Simulation summary

Task: estimate the ωB97M-V/SMD//B3LYP-D4 result for the Sn–O bond-breaking reaction of HCl with the Sn(OH)3-OSn(OH)2CH3 cluster (Sn-oxo photoresist model) in water (3 further explicit waters, etchant at 1 mol/L, its parts already together, a path on which the metal first binds the new group) (remark: this method missed its lab check; the metal has fewer neighbors than in many solids, so may react far more easily than its film; the metal may hold too few waters; ωB97M-V's barriers on metals are below measured ones; forms with a further bridge, which can be much lower, were left out).
Answer: gas-phase electronic contribution to ΔG‡ at 25 °C -1.0 kJ mol⁻¹, solvation part of ΔG_act (continuum model, T = 25 °C) 30.7 kJ mol⁻¹, zero-point energy contribution to the Gibbs free energy of activation at 25 °C 1.9 kJ mol⁻¹, thermal enthalpy contribution to the Gibbs free energy of activation at 25 °C -4.6 kJ mol⁻¹ and entropic component of the activation free energy (−TΔS, 25 °C) 8.4 kJ mol⁻¹

Task: estimate the HSE06-D3(BJ)//r2SCAN+rVV10 result for the ligand transfer F* + AlCl(CH3)2 → Cl* + AlF(CH3)2, which hands Cl to a top Ga atom (originally bonded to 5 F; already with 2 Cl in place of as many F) on GaF3(01-12) (5-fold-coordinated site) (2.01 nm² cell) (remark: not checked against measurements).
Answer: E_ads before reaction (negative = bound) -2.23 eV

Q: What does HISS give for an O vacancy with added 2 H near the interface of amorphous La2O3 on amorphous SiO2 (1.6 Å into the amorphous SiO2 from interface 1) (remark: one site in one model; a nearby site is lower; a lower state of another sort isn't counted; not checked against measurements)?
A: The total binding energy with respect to 2 isolated H atoms (positive = stable), with the charge state held at +1 is 4.60 eV.

Task: estimate the HSE06 + one-dimensional multiphonon theory result for a zinc dopant on a titanium site in antiferrodistortive SrTiO3 (net spin 1 μB at charge -1 and 0 μB at charge -2) (remark: one charge is never the lowest (negative U); depends on the cell's size; may include a distortion of the host itself; such values missed their lab check badly, and real capture can be far faster).
Answer: direct non-radiative multiphonon capture cross-section for electrons at 300 K, defect initially in charge state -1 2e-21 cm², direct non-radiative multiphonon capture cross-section for electrons at 150 K, defect initially in charge state -1 1.6e-22 cm², direct non-radiative multiphonon capture cross-section for electrons at 450 K, defect initially in charge state -1 1.4e-20 cm², direct multiphonon electron capture coefficient at 300 K for the defect in charge state -1 2.3e-14 cm³/s and Ea of the electron capture cross section around 300 K, defect initially in charge state -1 0.12 eV

Q: What does transition-state theory on ωB97M-V//r2SCAN+rVV10 give for the reaction Te(C2H5)2(g) → TeC2H5* + C2H5* (dissociative adsorption; TeC2H5 goes to the Ga atom and C2H5 to the As atom) at two bonded surface atoms (bare Ga and bare As) on clean GaAs (110) facet (1.35 nm² cell) (remark: r2SCAN+rVV10 missed its lab check on barriers)?
A: The base-10 logarithm of the rate constant (s⁻¹) at 400 °C, with the adsorbed state as the initial state is -3.5, the base-10 logarithm of the rate constant (s⁻¹) at 550 °C, with the adsorbed state as the initial state is -0.4 and the base-10 logarithm of the rate constant (s⁻¹) at 700 °C, with the adsorbed state as the initial state is 1.8.

Q: What does PBEsol give for a single Zr atom adsorbed at a close-packed step of Ag(100) (remark: the same calculation in r2SCAN+rVV10 missed its lab check on barriers; the adatom is metastable, as it's lower once it enters or rearranges the surface; functionals disagree on its spin)?
A: The diffusion barrier for hopping along the lower step edge is 0.449 eV, the step-edge crossing barrier for a downward hop, referenced to the adatom at the upper edge is 1.321 eV and the push-out barrier for step descent, from the upper edge is 0.196 eV.

Q: What does rev-vdW-DF2 give for the band of the bend of CH bonded to two C and Ru (mixed with the C-C stretch of CH bonded to two C and Ru; the highest in wavenumber of 7 such; 2 modes per cell) at the reacting site after the step Ru(chd)(CO)3 → Ru(chd)(CO)2* + CO (chd = 1,3-cyclohexadiene) on (0001)-oriented β-Si3N4 with 6.0 NH2 and 6.0 NH surface species per nm² (1.5 nm² cell) (remark: such values missed their lab check in r2SCAN+rVV10; the product may have lower forms)?
A: The intensity-weighted harmonic frequency ΣI_iω_i/ΣI_i is 1399 1/cm.

Task: estimate the ωB97M-V/C-PCM//B3LYP-D4 result for the bond-cleaving attack of HF, accompanied by H3PO4, on the Si–N bond of the Si3N4 cluster model SiH(OH)2-NHSiH3 in water (3 further explicit waters, etchant at 1 mol/L, its parts already together, associative path) (remark: this method missed its lab check; ωB97M-V's Si-N barriers are far below those from measured etch rates).
Answer: overall free-energy barrier ΔG‡ (25 °C, largest climb from the reactants or any earlier minimum) 47.3 kJ mol⁻¹ and log10(k_Eyring/s⁻¹) per bond at 25 °C with 1 mol/L pre-associated etchant 4.5

Q: What does LAK on r2SCAN geometries give for an O atom (bonded to 3 Ga; 3.12 Å from the defect) at an O vacancy (charge +2; the missing O was bonded to 3 Ga; nearest metals Ga at 1.5 Å, Ga at 2.0 Å, Ga at 2.8 Å, Ga at 3.0 Å and Ga at 3.4 Å) in amorphous Ga-Zn oxide (Ga:Zn = 5:1) (remark: such values missed their lab check; a learned potential made the glass)?
A: The C_Q(¹⁷O) is 5.68 MHz.

Task: estimate the harmonic transition-state theory on RPBE//rev-vdW-DF2 result for the reaction Si3H8* → SiH3SiHSiH3* + H* on Si-terminated MnP-type RhSi(011) (axes b < a < c) precovered with 4.4 CH2CHCH2 per nm² (1.58 nm² cell) (remark: the layer rearranges into a higher form than its reference, and a lower one may exist; a pose with a barely broken bond is lower; an adsorbed state may be short-lived; the saddle has no imaginary mode on a rigid slab; the barrier may be too low, as DFT didn't follow the whole path).
Answer: log10(k_rev/s⁻¹) at 300 °C, per site at unit coverages 7.2

Task: estimate the r2SCAN result for an O atom (bonded to 1 In and 2 Ga; 3.22 Å from the defect) at an O vacancy (charge 0; the missing O was bonded to 2 Ga and 1 Zn; nearest metals Ga at 0.9 Å, Ga at 2.0 Å, Zn at 2.2 Å, Zn at 2.9 Å and Ga at 3.2 Å) in amorphous InGaZnO_x (In/Ga/Zn molar ratio 2/3/1) (remark: not checked against measurements; a learned potential made the glass; includes a lasting rearrangement of the glass; with the core hole its sign may differ).
Answer: initial-state oxygen 1s core-electron binding energy minus its mean value in the film without defects 0.07 eV and O 1s binding energy shift without final-state effects, relative to the same atom in the absence of the defect -0.33 eV

Q: What does HSE06 on r2SCAN+rVV10 geometries give for yttrium- and gadolinium-doped Pca2_1 ZrO2 with the two dopants on 3.12% and 3.12% of the cation sites respectively and 1.56% of the O sites vacant for charge compensation (stress-free, one quasi-random Zr30YGdO63 cell, uniform polarization reversal with oxygen crossing the cation planes, through Pbcm) (remark: not checked against measurements)?
A: The energy barrier for polarization reversal is 161.7 meV per formula unit.

Q: What does r2SCAN with a full core hole give for an O atom (neighbours Zn at 1.92 Å (which has 4 O), Zn at 2.01 Å (4 O), Zn at 2.03 Å (4 O), Zn at 2.18 Å (5 O)) in indium zinc oxide (amorphous, 1 In per 5 Zn) (defect-free, quenched sample 5, 1 eV broadening, energy scale calibrated to ZnO's measured peak) (remark: not checked against measurements; a learned potential made the glass)?
A: The O K-edge absorption cross section at the 1st of 4 peaks is 0.98 Mb, the cross section at the 2nd of 4 maxima in the O K-edge NEXAFS is 0.85 Mb, the O K-edge absorption cross section at the 3rd of 4 peaks is 0.51 Mb and the O K-edge NEXAFS peak height (absolute cross section, 4th of 4 peaks) is 0.50 Mb.

Task: estimate the r2SCAN result for V_O containing one H in amorphous In_4Sn_1Zn_1O_x (charge +1, with H bonded to Zn at 1.76 Å, Sn at 1.81 Å, and 2.50 Å from the nearest O) (remark: a learned potential made the glass; this method's wavenumbers just missed their lab check).
Answer: ω_max of H (harmonic) 1672 1/cm and Bader charge on H -0.43 e

Q: What does PBEsol ΔSCF on r2SCAN+rVV10 geometries give for a C atom (in C5H15N2Si; bonded to 3 H and N; one of 4 alike) of reacted SiMe2(NMe2)2 (split into C5H15N2Si (on W) and CH3 (on W)) on uncovered (110) face of tungsten (coverage 0.88 per nm²) (remark: not checked against measurements; other products may be lower; the hole is probably overscreened in this small cell; a charge-transfer final state, so the main line may lie higher)?
A: The EB(C 1s) + Φ(adsorbate-free surface) − EB(C 1s, C bonded to 3 H and N in SiMe2(NMe2)2 gas) is -0.05 eV.

Q: What does HSE06 give for near-interface Ga_Hf in an a-HfO2/a-InGa3Zn2O8 stack (6.1 Å into the amorphous HfO2 from interface 1, at a site bonded to 7 O) (remark: one site in one model; a metastable level; this method missed its lab check; includes rebonding)?
A: The E − EV of amorphous InGa3Zn2O8 for the vertical 0 → -1 transition is 3.47 eV, the energy gained by relaxing the defect in charge state -1 from the geometry of charge state 0 is 2.04 eV and the 1D configuration coordinate offset ΔQ, charge states 0/-1 is 9.8 amu^½ Å.

Q: What does r2SCAN with half a core hole give for an O atom (neighbours Ga at 1.79 Å (which has 4 O), Ga at 1.84 Å (4 O)) in amorphous Ga2O3 (a-Ga2O3) (defect-free, quenched sample 6, 1 eV broadening, energy scale calibrated to ZnO's measured peak) (remark: such values missed their lab check; a learned potential made the glass)?
A: The X-ray absorption onset E_onset at the O K edge (0.25 Mb criterion) is 532.09 eV, the centre of gravity of the oxygen K-edge X-ray absorption spectrum over 528–548 eV is 538.61 eV, the E_peak (O K-edge XAS, peak 1 of 3) is 535.2 eV, the O K-edge NEXAFS peak energy (2nd peak out of 3) is 536.9 eV and the energy of the 3rd of 3 absorption maxima at the oxygen K edge is 539.0 eV.

Q: What does ωB97M-V//ωB97X-D3(BJ) give for gaseous Ti(CH2Ph)Cl2 (name: (benzyl)dichlorotitanium) (remark: not checked against measurements)?
A: The AIE (cation rearranges) is 6.84 eV.

Q: What does harmonic transition-state theory on RPBE//rev-vdW-DF2 give for the loss of one H atom from adsorbed CHCHCHC to the Pt(111) surface, leaving CCHCHC* and H*?
A: The log10 kf(200 °C) in s⁻¹ is 5.8, the log10 kf(300 °C) in s⁻¹ is 7.1, the log10 kf(400 °C) in s⁻¹ is 7.9 and the log10(k_rev/s⁻¹) at 300 °C, per site at unit coverages is 7.0.

Q: What does r2SCAN give for a sulfur–tin defect pair (S_{O}–Sn_{Si}) in α-quartz SiO2 (net spin 1 μB at charge +3 and 0 μB at charge +2, in a metastable form at charge +3) (remark: it has rearranged away from the named sites; one charge is never the lowest (negative U); an unsure charge correction; one charge would lose its carrier to a band; this method missed its lab check)?
A: The trap level Et − Ev (3+/2+) is -0.58 eV and the trap depth Ec − Et (3+/2+) is 7.19 eV.

Q: What does r2SCAN with HSE06 band edges give for interstitial tungsten in ordered Ga0.25Al0.75P in #215 (an ordered alloy, in the growth that favours it most, with chemical potentials relative to the elements of 0 eV for W) (remark: a lower state may be missing; not checked against measurements)?
A: The formation energy at the VBM for charge state +2 is 2.32 eV, the formation energy at the VBM for charge state +1 is 2.99 eV, the formation energy at the VBM for charge state 0 is 4.26 eV and the defect formation enthalpy with the Fermi energy at midgap is 4.14 eV.

Task: estimate the PBEsol result for an individual Ti adatom at the Rh(111) B-step with triangular microfacets (remark: the same calculation in r2SCAN+rVV10 missed its lab check on barriers).
Answer: terrace migration energy for hopping, upper terrace 0.296 eV, diffusion barrier for hopping along the lower step edge 0.156 eV, step-edge crossing barrier for a downward hop, referenced to the adatom at the upper edge 0.802 eV, Ehrlich–Schwöbel barrier via hopping (saddle-point energy at the step minus that on the terrace) 0.649 eV, push-out barrier for step descent, from the upper edge 0.297 eV and Ehrlich-Schwoebel (ES) barrier, exchange mechanism, as descent saddle minus terrace saddle 0.143 eV

Task: estimate the HSE06 result for a carbon–lithium defect pair (C_{N}–Li_{Al}) in Al1 N1 (charge -2, spin 1/2, about C3v symmetry, nucleus: Al with 1 C at 1.89 Å and 3 N at 1.89 to 1.94 Å, 1.89 Å from the atom with the most spin, mean of 3 alike).
Answer: quadrupole coupling constant CQ(²⁷Al) -10.2 MHz, asymmetry parameter η 0.61, Voronoi spin population of the atom 0.013 electrons, local s-channel spin population (PAW-sphere projection) -0.004 electrons, site-projected net spin of p character (PAW sphere) -0.003 electrons and Nd↑ − Nd↓ in the atom's PAW sphere 0.007 electrons

Task: estimate the r2SCAN ΔSCF result for an In atom (with a share of the trapped electrons; neighbours O at 2.17, 2.18, 2.28, 2.31 and 2.44 Å; nearest metal In at 2.78 Å; 4.45 Å from the defect) at interstitial H (charge -1; as a hydroxyl; nearest metals In at 2.5 Å, In at 2.5 Å, In at 2.7 Å, Zn at 2.8 Å and In at 2.9 Å) in indium zinc oxide (amorphous, 1 In per 1 Zn) (remark: not checked against measurements; a learned potential made the glass; it may ionize in a larger cell; metals trap two of the electrons, and in HSE06 such forms are almost never as stable as charge +1; without the cell's charged background, about 0.2 eV higher per unit of positive charge).
Answer: In 3d core-level shift (CLS) from the mean In binding energy in the pristine film -0.30 eV

Q: What does r2SCAN give for (100) cleavage through a layer of interstitial H in N1 Ti1 in #225 (2.79 H per nm² or 1 per 4 primitive cells of the plane, neutral cell, cut between atomic planes 2.12 Å apart, with Ti and N outermost on both sides) (remark: not checked against measurements)?
A: The W_sep(with H) − W_sep(pure) per H atom for rigid cleavage is -1.01 eV, the critical cleavage stress σc for rigid separation is 27.5 GPa and the relative change in maximum cleavage stress compared with the pristine crystal is -14.2 %.

Q: What does LDA on PBEsol geometries give for S randomly substituted for Mo in Mo in #229 (3.0 per 100 lattice sites)?
A: The g(EF), electronic density of states per atom at the Fermi level is 0.62 states/(eV atom).

Task: estimate the RPBE//rev-vdW-DF2 result for the surface reaction AlCl3(a) → AlCl2(a) + Cl(a) on the Al termination of Al3Ti(110) in the presence of 17.1 preadsorbed Al atoms per nm² (1.4 nm² cell).
Answer: Ea,app (from the gas-phase reactant) -0.37 eV and ΔEa,app (covered − clean), with gas-phase reference states 0.60 eV

Task: estimate the LAK with a full core hole on r2SCAN geometries result for an O atom (of a hydroxyl; neighbours Ga at 1.89 Å (which has 4 O), Ga at 1.90 Å (4 O); H at 1.018 Å; 1.02 Å from the defect) at interstitial H (charge +1; as a hydroxyl; nearest metals Ga at 2.3 Å, Ga at 2.5 Å, Ga at 2.6 Å, Ga at 3.0 Å and Ga at 3.2 Å) in indium gallium oxide (amorphous, 1 In per 5 Ga) (1 eV broadening, energy scale calibrated to ZnO's measured peak) (remark: not checked against measurements; a learned potential made the glass).
Answer: O K-edge absorption cross section at the 1st of 2 peaks 0.92 Mb and cross section at the 2nd of 2 maxima in the O K-edge NEXAFS 1.82 Mb

Q: What does ωB97M-V//r2SCAN+rVV10 give for the ligand transfer F* + Si(CH3)3(OCH3) → OCH3* + SiF(CH3)3, which hands OCH3 to a top Zn atom (originally bonded to 4 F and 1 O) on fluorinated wurtzite ZnO(10-10) with 11.9 F/nm² (1.34 nm² cell) (remark: r2SCAN+rVV10 missed its lab check on barriers; a higher saddle may lie on the way; the surface is metastable, as it has a lower form)?
A: The intrinsic barrier from the adsorbed state is 0.76 eV, the ETS relative to the separated reactants is -0.27 eV, the activation energy of the reverse reaction, measured from the adsorbed products is 0.85 eV and the Ea,overall (largest rise from any state to a later one, incl. desorption) is 0.76 eV.

Q: What does HISS give for an O vacancy with added H near the interface of amorphous HfO2 on amorphous Al2O3 (0.1 Å into the amorphous Al2O3 from interface 1) (remark: one site in one model; the defect moves or rebonds away from this site; a lower structure may be missing; the passivant doesn't stay bonded at the defect; not checked against measurements)?
A: The H binding energy with EF at the valence band edge of a-HfO2 (free-atom reference, positive = bound) is 6.26 eV.

Task: estimate the r2SCAN result for an In atom (neighbours O at 2.07, 2.16, 2.18 and 2.31 Å; nearest metal Ga at 2.85 Å; 5.14 Å from the defect) with the most spin in its sphere at an O vacancy holding one H (charge 0; as H on metal; the missing O was bonded to 1 In, 1 Ga and 2 Zn; nearest metals Zn at 2.0 Å, Zn at 2.0 Å, Ga at 2.5 Å, In at 2.6 Å and Ga at 3.3 Å) in amorphous InGaZnO4 (a-InGaZnO4) (remark: not checked against measurements; a learned potential made the glass; this method's Ga and In couplings were 30 to 70% too small in two measured radicals; the isotropic part lacks core polarization; this form is never the stable one in HSE06).
Answer: ¹¹⁵In isotropic hyperfine coupling constant 3184 MHz, A_min(¹¹⁵In) (hyperfine principal value of smallest magnitude) 3104 MHz, A_mid(¹¹⁵In) (hyperfine principal value of intermediate magnitude) 3107 MHz and strongest principal hyperfine coupling to the indium-115 nucleus 3343 MHz

Q: What does HSE06 on r2SCAN geometries give for an O atom (bonded to 1 In and 2 Ga; 3.01 Å from the defect) at interstitial H (charge +1; as a hydroxyl; nearest metals Zn at 2.6 Å, Ga at 2.8 Å, In at 2.8 Å, In at 2.8 Å and Ga at 2.9 Å) in amorphous InGaZnO_x (In/Ga/Zn molar ratio 2/1/3) (remark: such values missed their lab check; a learned potential made the glass; includes a lasting rearrangement of the glass)?
A: The C_Q(¹⁷O) is 4.76 MHz.